ullmannite-type BiIrTe; DFT-r2SCAN (remark: signs depend on the cell's orientation); piezoelectric matrix element d14 (strain-charge form): -2.1 pC/N
Be1 Cu2 Ge1 Te4 (space group #82); r²SCAN+rVV10; average frequency weighted by the Cu partial VDOS: 134 cm⁻¹; average frequency weighted by the Be partial VDOS: 427 cm⁻¹; average frequency weighted by the Ge partial VDOS: 179 cm⁻¹; average frequency weighted by the Te partial VDOS: 119 cm⁻¹